Calculated properties

Within r2SCAN, a Ba2SrS3(10-10) slab (P-3m1, No. 164) (3.8 Å thick film) is found to have an ionization potential (IP) of 3.56 eV.
Within WC, Te on the Se site (Te_Se) (site 1 of 2) in a sheet of Ge4SSe3 (with 8.33% tellurium) is found to have an ionization potential (IP) of 4.32 eV.
a Sc3NO3(010) slab (P2_1/m, No. 11) (6.3 Å thick film) was studied in HSE06, where its ionization potential (IP) equals 5.68 eV.
Within HISS, a neutral missing Co atom (v_Co) in a sheet of CoFCl (36-site supercell) (remark: doubtful) is found to have an ionization potential (IP) of 8.46 eV.